Comparing methods with experiment: density

### RuAsTe (P21/c)
| source | value | notes |
|---|---|---|
| experiment | 8.58 g/cm³ | arsenopyrite type, 298 K, X-ray density |
| r²SCAN | 8.432 g/cm³ | calculated |
| HSE | 8.63 g/cm³ | calculated |
| r2SCAN+rVV10 | 8.52 g/cm³ | calculated |

### Sc4Mn4Si7 (I4/mmm)
| source | value | notes |
|---|---|---|
| experiment | 4.44 g/cm³ | Zr4Co4Ge7 type, X-ray density, X-ray diffraction |
| r²SCAN | 4.41 g/cm³ | calculated |

### monoclinic LaPO4
| source | value | notes |
|---|---|---|
| experiment | 5.08 g/cm³ | monazite, calculated from cell |
| r2SCAN+rVV10 | 5.1 g/cm³ | calculated |
| r²SCAN | 5.03 g/cm³ | calculated |
| HSE | 5.03 g/cm³ | calculated |

### Er3CuSiS7 (P63)
| source | value | notes |
|---|---|---|
| experiment | 5.785 g/cm³ | hexagonal, calculated from X-ray cell |
| r²SCAN | 5.77 g/cm³ | calculated |
| r2SCAN+rVV10 | 5.85 g/cm³ | calculated |

### Mg3P2 (Ia-3)
| source | value | notes |
|---|---|---|
| experiment | 2.02 g/cm³ | - |
| experiment | 2.055 g/cm³ | - |
| r²SCAN | 2.07 g/cm³ | calculated |
| GGA-PBE | 2.044 g/cm³ | calculated |
| r2SCAN+rVV10 | 2.08 g/cm³ | calculated |

### juangodoyite Na2Cu(CO3)2 (P21/c)
| source | value | notes |
|---|---|---|
| experiment | 2.984 g/cm³ | juangodoyite, powder, calculated from X-ray cell |
| r2SCAN+U | 3.01 g/cm³ | calculated |
| r²SCAN | 3.01 g/cm³ | calculated |
| r2SCAN+rVV10 | 3.08 g/cm³ | calculated |

### isoferroplatinum (FePt3)
| source | value | notes |
|---|---|---|
| experiment | 18.42 g/cm³ | isoferroplatinum, calculated from X-ray cell |
| experiment | 18.41 g/cm³ | isoferroplatinum, calculated from X-ray cell |
| GGA-PBEsol | 18.59 g/cm³ | calculated |
| r²SCAN | 18.17 g/cm³ | calculated |
| GGA-PBE | 17.88 g/cm³ | calculated |

### SiSe2 (Ibam)
| source | value | notes |
|---|---|---|
| experiment | 3.65 g/cm³ | - |
| PBE+D3(BJ) | 3.818 g/cm³ | calculated |
| r²SCAN | 3.37 g/cm³ | calculated |
| HSE06+D3 | 3.437 g/cm³ | calculated |